{"formula": "Ti2CuAuSi2", "sg": "P-4m2", "case": "(1 1 0) face", "xc": "DFT (r2SCAN)", "surface energy γ [J/m²]": 1.42}
{"formula": "SmMgCu", "sg": "P-62m", "case": "(11-21) face", "xc": "DFT (r2SCAN)", "surface energy γ [J/m²]": 1.04}
{"formula": "SrCa12Bi4Se2Br10", "sg": "I4/mmm", "case": "(0 0 1) face", "xc": "DFT (r2SCAN)", "surface energy γ [J/m²]": 0.37}
{"formula": "ordered In0.5Al1.5Te3", "sg": "P32", "case": "(01-11) face", "xc": "r2SCAN+rVV10", "remark": "may be polar", "surface energy γ [J/m²]": 0.54}
{"formula": "Sb2SiO5", "sg": "Cmc21", "case": "(3 1 0) face", "xc": "DFT (r2SCAN)", "surface energy γ [J/m²]": 0.06}
{"formula": "Th3NiPt2", "sg": "Cmcm", "case": "(2 0 1) face, treated as non-magnetic", "xc": "DFT (r2SCAN)", "surface energy γ [J/m²]": 1.28}
{"formula": "MnB13C", "sg": "Ima2", "case": "(1 1 0) face", "xc": "DFT (r2SCAN)", "surface energy γ [J/m²]": 2.19}
{"formula": "Pb4PtIr3O14", "sg": "R-3m", "case": "(20-25) face", "xc": "DFT-PBEsol", "surface energy γ [J/m²]": 1.10}
{"formula": "ThRuC2", "sg": "P41", "case": "(1 1 2) face", "xc": "DFT (r2SCAN)", "surface energy γ [J/m²]": 1.49}
{"formula": "ordered Ni2Ge0.5Si0.5", "sg": "Pmn21", "case": "(1 2 0) face, treated as non-magnetic", "xc": "DFT (r2SCAN)", "surface energy γ [J/m²]": 1.65}
{"formula": "Ti6TaRu7", "sg": "R-3", "case": "(3-2-12) face", "xc": "DFT (r2SCAN)", "surface energy γ [J/m²]": 2.73}
{"formula": "MoAs", "sg": "P-6m2", "case": "(10-10) face", "xc": "DFT (r2SCAN)", "surface energy γ [J/m²]": 1.86}
{"formula": "LiAlW2N4", "sg": "Pnnm", "case": "(0 1 1) face", "xc": "DFT (r2SCAN)", "surface energy γ [J/m²]": 2.74}
{"formula": "LiMg6InTe8", "sg": "Imm2", "case": "(1 1 2) face", "xc": "r2SCAN+rVV10", "surface energy γ [J/m²]": 0.48}
{"formula": "KBaHgS2F", "sg": "Pmmn", "case": "(1 0 2) face", "xc": "r2SCAN+rVV10", "surface energy γ [J/m²]": 0.36}
{"formula": "CaNi4B", "sg": "P6/mmm", "case": "(10-11) face", "xc": "DFT-PBEsol", "surface energy γ [J/m²]": 1.98}
{"formula": "BaO3", "sg": "P-421m", "case": "(2 0 1) face", "xc": "r2SCAN+rVV10", "remark": "may be polar", "surface energy γ [J/m²]": 0.85}
{"formula": "MoPt2-type VPt2", "case": "(0 1 3) face", "xc": "DFT (r2SCAN)", "surface energy γ [J/m²]": 2.07}
{"formula": "CuInTeS", "sg": "I212121", "case": "(1 0 1) face", "xc": "r2SCAN+rVV10", "surface energy γ [J/m²]": 0.48}
{"formula": "Ba4AgCu3S4F4", "sg": "P4/nmm", "case": "(1 0 0) face", "xc": "DFT (r2SCAN)", "surface energy γ [J/m²]": 0.58}
{"formula": "Zr3FeN", "sg": "Cmcm", "case": "(0 0 1) face", "xc": "DFT (r2SCAN)", "surface energy γ [J/m²]": 1.98}
{"formula": "Ba24Ir(BO3)8P7", "sg": "P-3m1", "case": "(10-11) surface", "xc": "DFT (r2SCAN)", "remark": "may be polar", "surface energy γ [J/m²]": 0.92}
{"formula": "Ta2ReCo", "sg": "Fm-3m", "case": "(1 1 0) face", "xc": "DFT (r2SCAN)", "surface energy γ [J/m²]": 2.90}
{"formula": "Ta10C9", "sg": "C2/m", "case": "(1 1 -2) face", "xc": "DFT (r2SCAN)", "surface energy γ [J/m²]": 1.74}
{"formula": "ordered WTe0.5Se1.5", "sg": "R3m", "case": "(01-18) face", "xc": "r2SCAN+rVV10", "remark": "may be polar", "surface energy γ [J/m²]": 0.60}
{"formula": "beta-NaGaO2", "case": "(1 0 0) face", "xc": "DFT (r2SCAN)", "surface energy γ [J/m²]": 1.10}
{"formula": "AgAuSc2O4", "sg": "R-3m", "case": "(10-17) face", "xc": "r2SCAN+rVV10", "surface energy γ [J/m²]": 1.21}
{"formula": "PaNi5", "sg": "P6/mmm", "case": "(11-20) face", "xc": "DFT (r2SCAN)", "surface energy γ [J/m²]": 2.17}
{"formula": "CdS2", "sg": "Pbca", "case": "(0 0 1) face", "xc": "r2SCAN+rVV10", "surface energy γ [J/m²]": 0.45}
{"formula": "Zn2SnSiAs4", "sg": "I-4", "case": "(1 0 0) face", "xc": "DFT (r2SCAN)", "surface energy γ [J/m²]": 0.79}
{"formula": "ordered Cd0.75Zn0.25O", "sg": "Pmn21", "case": "(0 1 1) face", "xc": "DFT (r2SCAN)", "surface energy γ [J/m²]": 0.97}
{"formula": "chalcopyrite ZnSiP2", "sg": "I-42d", "case": "(102) surface", "xc": "DFT (r2SCAN)", "surface energy γ [J/m²]": 1.01}